binary-encounter-Bethe (BEB) theory on Hartree-Fock orbitals with an ωB97M-V threshold gives gaseous NbO(OH)3 (name: trihydroxooxoniobium) (remark: not checked against measurements; Hartree-Fock's electronic state may differ from DFT's) a peak total electron-impact ionization cross section of 10.5 Å² and an electron energy at the peak of the ionization cross section of 96 eV.
binary-encounter-Bethe (BEB) theory on Hartree-Fock orbitals with an ωB97M-V threshold gives gaseous NiBr (name: nickel monobromide) (remark: not checked against measurements; Hartree-Fock's electronic state may differ from DFT's) a peak total electron-impact ionization cross section of 7.90 Å² and an electron energy at the peak of the ionization cross section of 72 eV.
binary-encounter-Bethe (BEB) theory on Hartree-Fock orbitals with an ωB97M-V threshold gives gaseous Ir(chd) (name: (1,3-cyclohexadiene)iridium) (remark: not checked against measurements; Hartree-Fock's electronic state may differ from DFT's) a peak total electron-impact ionization cross section of 20.5 Å² and an electron energy at the peak of the ionization cross section of 72 eV.
binary-encounter-Bethe (BEB) theory on Hartree-Fock orbitals with an ωB97M-V threshold gives gaseous Cl2 (name: chlorine) a peak total electron-impact ionization cross section of 6.35 Å².
binary-encounter-Bethe (BEB) theory on Hartree-Fock orbitals with an ωB97M-V threshold predicts that gaseous MoCl5(NCO) (name: pentachloro(isocyanato)molybdenum) (remark: not checked against measurements; Hartree-Fock's electronic state may differ from DFT's) has a peak total electron-impact ionization cross section of 22.2 Å² and an electron energy at the peak of the ionization cross section of 78 eV.
binary-encounter-Bethe (BEB) theory on Hartree-Fock orbitals with an ωB97M-V threshold predicts that gaseous LuBr3 (name: lutetium tribromide) (remark: not checked against measurements; Hartree-Fock's electronic state may differ from DFT's) has a peak total electron-impact ionization cross section of 15.1 Å² and an electron energy at the peak of the ionization cross section of 64 eV.
binary-encounter-Bethe (BEB) theory on Hartree-Fock orbitals with an ωB97M-V threshold predicts that gaseous SiF2Cl (name: chlorodifluorosilyl radical) has a peak total electron-impact ionization cross section of 7.03 Å².
binary-encounter-Bethe (BEB) theory on Hartree-Fock orbitals with an ωB97M-V threshold predicts that gaseous Rh(hfac)(C2H4)2 (name: bis(ethylene)(hexafluoroacetylacetonato)rhodium) (remark: not checked against measurements; Hartree-Fock's electronic state may differ from DFT's) has a peak total electron-impact ionization cross section of 30.0 Å² and an electron energy at the peak of the ionization cross section of 96 eV.
binary-encounter-Bethe (BEB) theory on Hartree-Fock orbitals with an ωB97M-V threshold predicts that gaseous WF (name: tungsten monofluoride) (remark: not checked against measurements; its ionization threshold is unsure; Hartree-Fock's electronic state may differ from DFT's) has a peak total electron-impact ionization cross section of 6.64 Å² and an electron energy at the peak of the ionization cross section of 73 eV.
binary-encounter-Bethe (BEB) theory on Hartree-Fock orbitals with an ωB97M-V threshold gives gaseous WO3 (name: tungsten trioxide) (remark: not checked against measurements; Hartree-Fock's electronic state may differ from DFT's) a peak total electron-impact ionization cross section of 8.40 Å² and an electron energy at the peak of the ionization cross section of 92 eV.
binary-encounter-Bethe (BEB) theory on Hartree-Fock orbitals with an ωB97M-V threshold gives gaseous SiH2(NsBu2) (name: (di-sec-butylamido)dihydridosilicon) (remark: not checked against measurements) a peak total electron-impact ionization cross section of 26.8 Å² and an electron energy at the peak of the ionization cross section of 74 eV.
binary-encounter-Bethe (BEB) theory on Hartree-Fock orbitals with an ωB97M-V threshold gives gaseous TiCl3(NMe2) (name: trichloro(dimethylamido)titanium) (remark: not checked against measurements; Hartree-Fock's electronic state may differ from DFT's) a peak total electron-impact ionization cross section of 19.1 Å² and an electron energy at the peak of the ionization cross section of 76 eV.